Ti on Ga's site next to a vacancy of O in β-Ga2O3 (space group C2/m) (on the Ga site with 6 O neighbours at a mean 2.00 Å and the O site with 4 Ga neighbours at a mean 2.01 Å, net spin 1 μB at charge +2 and 0 μB at charge +1, in a metastable form at charge +1) was studied in DD-r2SCAN (remark: one charge is never the lowest (negative U); it has rearranged away from the named sites; the pair isn't bound at some charges; such values missed their lab check), where its relaxation energy (charge +2, from the geometry of charge +1) equals 1.63 eV.

Within transition-state theory with Eckart tunneling on PW6B95-D3(BJ)//ωB97X-D3(BJ), the gas-phase protolysis Ni(Me-amd)2 + N2H4 → Ni(Me-amd)(NH2NH) + HMe-amd (HMe-amd: N,N'-dimethylacetamidine, Me-amd: N,N'-dimethylacetamidinate) (remark: the same calculation in ωB97M-V missed its lab check on rates; overstated, as the saddle lies below the reactants) is found to have a log10 of the rate constant in cm³ molecule⁻¹ s⁻¹ (100 °C, high-pressure limit) of -13.4, a log10 of the rate constant in cm³ molecule⁻¹ s⁻¹ (200 °C, high-pressure limit) of -13.1, a log10 of the rate constant in cm³ molecule⁻¹ s⁻¹ (300 °C, high-pressure limit) of -13.3 and a log10 of the rate constant in cm³ molecule⁻¹ s⁻¹ (400 °C, high-pressure limit) of -13.4.

Within r2SCAN+rVV10, the band of the antisymmetric Mo-O stretch of O bonded to two Al and Mo (mixed with the skeletal bend at Al bonded to six O; 2 modes per cell) at the reacting site after the step O-H* + (O)2MoF4* → (O)3MoF3* + HF (earlier: MoF6 binds at O-H and loses F as HF, then the grafted group loses F as HF to another O-H) on hydroxylated α-Al2O3(0001), with 15.3 bridging OH per nm² (1.4 nm² cell) (remark: such values missed their lab check in r2SCAN+rVV10; the product may have lower forms; less sure, as it couples to atoms that were held) is found to have a harmonic wavenumber (intensity-weighted mean) of 740 cm-1.

the reaction Ti(CH3)Cl3* → TiCl3* + CH3* on Al-terminated γ-TiAl(110) precovered with 8.8 Cl per nm² (slab cell with a surface area of 1.37 nm²) was studied in harmonic transition-state theory on RPBE//rev-vdW-DF2 (remark: the layer has a lower arrangement that the search missed; the surface itself rearranges; counts from the reactant's rearranged layer; the top may be too high, as its layer is in a higher form than the reactant's; the search may have missed a lower arrangement of the layer; may include a further rebuilding of the surface; the layer is metastable; no saddle, and the path may rise further; may be too fast, as any rise to the separated fragments isn't counted), where its log10 of the reaction probability per collision from the gas (300 °C, if the layer doesn't block it) equals -40.5.

AlN (space group P63mc) with 1.39% Si occupancy of the Al sites (6.7×10²⁰ Si atoms per cm³) (periodic neutral doping, host r2SCAN lattice, single mirror plane at the site, without spin-orbit coupling) was studied in DFT (r2SCAN) (remark: not checked against measurements; another form is close in energy, and other methods may prefer it), where its shift of the valence band edge on doping (aligned at the host's cores) equals -0.010 eV, its spectral weight kept by the valence band edge equals 98 %, its share of the valence band edge on Si equals 0.1 %, its spin splitting of the valence band edge (minority minus majority) equals 0.005 eV, its shift of the conduction band edge on doping (aligned at the host's cores) equals 0.003 eV and its spectral weight kept by the conduction band edge equals 85 %.

Substitutional palladium on the silicon site in Si2CN4 (silicon carbodiimide nitride) (space group Aea2) was studied in DFT (r2SCAN) (remark: this charge state isn't settled), where its distance from the Pd atom to its nearest neighbour, N (charge +2) equals 1.95 Å and its displacement of the Pd atom from the lattice site (charge +2) equals 0.36 Å.

Within DFT (PBEsol), a defect pair of substitutional molybdenum on the tantalum site and a tantalum vacancy in theta-tantalum nitride (space group P-6m2) (ground-state configuration along the migration path) (remark: a rival form or path lies close; not checked against measurements) is found to have a lowest principal value of the elastic dipole (positive if it expands the crystal) of -25.5 eV, a middle principal value of the elastic dipole (positive if it expands the crystal) of -7.2 eV and a highest principal value of the elastic dipole (positive if it expands the crystal) of -6.8 eV.

Within DFT (r2SCAN), a defect pair of substitutional sulfur on the carbon site and a carbon self-interstitial in 4H-silicon carbide (4H polytype, charge +1, C1 symmetry, local vibrational mode: the 2nd highest of 2 found about its light atoms, mainly a stretch of Si-C) (remark: may lie within the host's longitudinal optical band) is found to have an isotope shift of the harmonic wavenumber (¹³C in place of ¹²C at the defect's C) of -9.0 cm-1.